Within PBE+D3, In2Ga2SbAsBi2 (space group R3m) is found to have a density of states within about 0.4 eV of the Fermi level of 0.136 states/eV per atom.

A boron-on-carbon substitution (site 2 of 2) in HfTa2C3 (space group Immm) (6.67% B doping) was studied in vdW-DF-C09, where its density of states within about 0.4 eV of the Fermi level equals 0.271 states/eV per atom.

Within rSCAN, Ti3NbC2 (space group Imm2) is found to have a density of states within about 0.4 eV of the Fermi level of 0.564 states/eV per atom.

A zirconium-on-yttrium substitution in YAuGe (space group Cmc2_1) (substitution level 1/8) was studied in PBE, where its density of states within about 0.4 eV of the Fermi level equals 0.292 states/eV per atom.

A neutral vacancy on the silicon sublattice (next to 3 Co and 6 Ti) in TiCoSi (space group P31m) (supercell size: 27 atoms) was studied in LDA, where its density of states within about 0.4 eV of the Fermi level equals 0.688 states/eV per atom.

Within PBEsol, a neutral Ti vacancy in C54 TiSi2 (space group Fddd) (36-atom cell) is found to have a density of states within about 0.4 eV of the Fermi level of 0.415 states/eV per atom.

Within LDA, CoNiSi4 (space group C2/m) is found to have a density of states within about 0.4 eV of the Fermi level of 0.179 states/eV per atom.

Within revPBE, Ta3CN2 (space group P-6m2) is found to have a density of states within about 0.4 eV of the Fermi level of 0.398 states/eV per atom.

Within PBEsol, an antimony-on-tellurium substitution in TaTeF2 (space group P4/mmm) (substitution level 1/8) is found to have a density of states within about 0.4 eV of the Fermi level of 0.521 states/eV per atom.

An iron-on-titanium substitution in TiTaW2Mo4 (space group R-3m) (substitution level 1/4) was studied in LDA (remark: doubtful: the k-mesh, or the interpolation on it, may be too coarse), where its density of states within about 0.4 eV of the Fermi level equals 0.597 states/eV per atom.

Within PBE, RhPt (space group R-3m) is found to have a density of states within about 0.4 eV of the Fermi level of 1.663 states/eV per atom.

Within PBEsol, a neutral vacancy on the ruthenium sublattice in ThRu2 (space group I4_1/amd) (+1% biaxial strain in the (001) plane, 24-atom supercell) is found to have a density of states within about 0.4 eV of the Fermi level of 1.120 states/eV per atom.

Neutral silicon on the cobalt site in LaCoSi (space group P4/nmm) (supercell size: 24 atoms) was studied in r²SCAN, where its density of states within about 0.4 eV of the Fermi level equals 0.519 states/eV per atom, its spin polarisation near the Fermi level equals 23.44 %, its net spin moment of the cell equals 4.554 μB and its largest spin moment on one atom equals 0.758 μB.

MoAs (space group P63/mmc) was studied in PBEsol, where its density of states within about 0.4 eV of the Fermi level equals 0.486 states/eV per atom.

Within LDA+SOC, Al substituting for Pb in PbSi5 (space group P3m1) (1 in 4) is found to have a density of states within about 0.4 eV of the Fermi level of 0.121 states/eV per atom.

Within r²SCAN+rVV10, a cobalt-on-platinum substitution (site 3 of 4) in ordered PtGe0.25Si0.75 (space group Pm) (substitution level 1/16) is found to have a density of states within about 0.4 eV of the Fermi level of 0.245 states/eV per atom.

Within PBEsol, RuZrTiN3 (space group P3m1) is found to have a density of states within about 0.4 eV of the Fermi level of 0.358 states/eV per atom.

Within SCAN, Hf6FeSb2 (space group P-62m) is found to have a density of states within about 0.4 eV of the Fermi level of 0.755 states/eV per atom.

Si2CGe (space group R3m) was studied in GFN1-xTB (tight binding), where its density of states within about 0.4 eV of the Fermi level equals 0.141 states/eV per atom.

La substituting for Ba in Ba2NbTiO6 (space group P4/mmm) (12.5% La) was studied in PBE, where its density of states within about 0.4 eV of the Fermi level equals 0.249 states/eV per atom.

A neutral Ru vacancy in MgRuSn4 (space group I4/mcm) (24-atom cell) was studied in r²SCAN, where its density of states within about 0.4 eV of the Fermi level equals 0.318 states/eV per atom.

Within PBE, Cu substituting for Ni (next to 8 Fe, 3 Ni and 1 Pt) in Fe5PtNi4 (space group P2/m) (12.5% Cu) is found to have a density of states within about 0.4 eV of the Fermi level of 0.783 states/eV per atom, a spin polarisation near the Fermi level of -48.68 %, a net spin moment of the cell of 31.89 μB and a largest spin moment on one atom of 2.708 μB.

A boron-on-carbon substitution in 312 MAX phase Ti3C2Ge (25% B doping) was studied in LAK (remark: doubtful: the average over energy may be far from the value at the Fermi level itself, and can even change the other way), where its density of states within about 0.4 eV of the Fermi level equals 0.335 states/eV per atom.

A neutral Ta vacancy in a sheet of TaS2 (36-atom cell) was studied in PBEsol, where its density of states within about 0.4 eV of the Fermi level equals 0.363 states/eV per atom.